Calculated properties

* thermal (plasma-free) ALD of W on W(110), WCl₅ + CH₃OH chemistry, doses: 10 Pa for 2 s then 100 Pa for 10 s, with 5 s purges: a mean-field microkinetic model on optB88-vdW//rev-vdW-DF2 (worse than guessing on published processes) (remark: this model missed its lab check; saturation is unsure, as dense layers rebuild the surface; no growth of W, with solid WCl3 favoured; that may be false, as this functional puts deposition too far uphill) net W atom uptake per ALD cycle at 200 °C 0.00 atoms/nm²